Computed values

Formula	Case	Functional	Remark	Lattice thermal conductivity at 300 K (with only the defect's mass change) [W/(m K)]
4H-SiC	Nb$_{\mathrm{C}}$ center, 4H, C(k) site, charge state +2, 1 unpaired electron, off-center Nb, free-carrier scattering neglected, defect concentration 1×10²⁰ cm⁻³, directionally averaged	HSE06 (partly with r²SCAN force constants) + T-matrix and Boltzmann transport	the same calculation in r2SCAN missed its lab check on dopants that give free carriers; leaves out scattering by the defect's spin or reorientation; from a small supercell, whose images affect the defect strongly	184